Compound  Space group  System  Theory  Remark  Surface energy [J m⁻²]
SrNdGaO4  I4mm  (001) surface  r2SCAN meta-GGA  may be polar  1.2
(21-32) LaMg3Ga2 surface  P6/mmm  -  r2SCAN meta-GGA  -  0.9
Rh4Zn3Sb  Im-3m  (110) surface  r2SCAN meta-GGA  -  1.6
(10-14) Y2PS surface  R-3m  -  r2SCAN meta-GGA  -  0.8
(11-20) ScAsO3 surface  R3m  -  r2SCAN meta-GGA  -  1.1
(1 0 -2) LiZn3Ga surface  P21/m  -  r2SCAN meta-GGA  perhaps lowered by a distortion  0.7
(0 1 0) perovskite calcium hafnium sulfide surface  -  -  r2SCAN+rVV10  -  0.8
Ba2La2MgZr3O12  P1  (-112) surface  r2SCAN meta-GGA  -  1.2
LiSr4In3  R-3m  (01-15) surface  r2SCAN+rVV10  -  0.7
(2 1 0) ZrMo7 surface  P4/mmm  -  GGA-PBEsol  -  3.2
(0 4 1) scandium digermanide surface  Cmcm  -  r2SCAN meta-GGA  -  1.2
(0 0 1) Ta3NbB surface  Cmcm  -  r2SCAN+rVV10  -  3.2